Simulation summary

## Ca3SeSi2C (Cmmm)
r2SCAN results
remark: doubtful: the cell and its end members may not have kept one structure
energy of mixing from Ca3SeC3 and Ca3SeSi3 in the Cmmm structure: 10.34 meV/atom

## C2Ca3SeSi (Cmmm, no. 65)
vdW-DF-C09 results
remark: doubtful: the cell and its end members may not have kept one structure
energy of mixing from Ca3SeC3 and Ca3SeSi3 in the Cmmm structure: 299.9 meV/atom